formula & case & theory & remark & result \\
\hline
a-SiC$_{0.176}$ (density 2.364 g/cm³) & - & r²SCAN+rVV10 & a learned potential made the glass; this method failed its lab check; its conductivities tend to be low & k$_{AF}$ (T = 100 K) 0.398 W/m·K; k$_{AF}$ (T = 150 K) 0.540 W/m·K; k$_{AF}$ (T = 200 K) 0.624 W/m·K; k$_{AF}$ (T = 250 K) 0.674 W/m·K; k$_{AF}$ (T = 400 K) 0.741 W/m·K; k$_{AF}$ (T = 500 K) 0.759 W/m·K \\
amorphous germanium-arsenic-antimony-selenium (6 at.% Ge, 6 at.% As, 13 at.% Sb and 75 at.% Se) & - & r²SCAN+rVV10 & a learned potential made the glass & mass density (ρ) 4.592 g/cm3; modulus of elasticity in tension 15.218 GPa; mean coordination number ⟨r⟩ 2.350; average bond length d$_{avg}$ 2.473 Å; ΔE$_{form}$ -0.061 eV per atom \\
a-Zr-Bi-Ti-Hf-O (cation ratio Zr:Bi:Ti:Hf = 58:19:16:7) & - & r²SCAN+rVV10 & a learned potential made the glass; this method failed its lab check; its conductivities tend to be low & k$_{AF}$ (T = 100 K) 0.404 W/m·K; k$_{AF}$ (T = 150 K) 0.582 W/m·K; k$_{AF}$ (T = 200 K) 0.712 W/m·K; k$_{AF}$ (T = 250 K) 0.802 W/m·K; k$_{AF}$ (T = 400 K) 0.945 W/m·K; k$_{AF}$ (T = 500 K) 0.988 W/m·K \\
a-AsSb$_2$Te$_2$ & - & r²SCAN+rVV10 & a learned potential made the glass; its conductivities tend to be high & Cahill minimum lattice thermal conductivity at 300 K 0.26 W/m·K; Cahill–Pohl κ$_{min}$ in the high-temperature limit 0.27 W/m·K; longitudinal sound velocity v$_l$ 2.36 km s⁻¹; shear wave speed 1.28 km s⁻¹ \\
amorphous AlN & As on Al's site, mean over sites & DFT-HSE06 & this method missed its lab check in oxides; a learned potential made the glass; only 2 of 6 sites gave a value & vertical CTL (+2 → +1) vs. VBM 2.81 eV; vertical trap depth below the conduction band edge for q = +2 → +1 0.73 eV \\
a-B$_{0.549}$C$_{0.451}$:H (18 at.% H, density 2.397 g/cm³) & - & r²SCAN+rVV10 & a learned potential made the glass; the glass is under strong stress & ε$_∞$ 13.2; total static dielectric constant 22.1 \\
amorphous C95H5 at 3.389 g/cm³ & - & r²SCAN+rVV10 & a learned potential made the glass; the glass is under strong stress; this method failed its lab check; its conductivities tend to be low & k$_{AF}$ (T = 600 K) 4.24 W/m·K \\
amorphous germanium-tellurium-selenium (47 at.% Ge, 22 at.% Te and 31 at.% Se) & - & r²SCAN+rVV10 & a learned potential made the glass & mass density (ρ) 5.08 g/cm3 \\